AsPO4 (space group No. 62)
functional: r2SCAN+rVV10
B/G ratio: 1.64
longitudinal acoustic velocity: 4.60 km/s
shear sound velocity: 2.67 km/s
average speed of sound: 2.96 km/s
Debye temperature θ_D: 381 K
theoretical minimum κ_L: 1.0 W m⁻¹ K⁻¹

Ba2Sn3Ge2 (space group C2/m)
functional: r2SCAN
remark: metallic, and in good metals electrons carry most of the heat
B/G ratio: 1.80
longitudinal acoustic velocity: 3.30 km/s
shear sound velocity: 1.86 km/s
average speed of sound: 2.07 km/s
Debye temperature θ_D: 195 K
theoretical minimum κ_L: 0.39 W m⁻¹ K⁻¹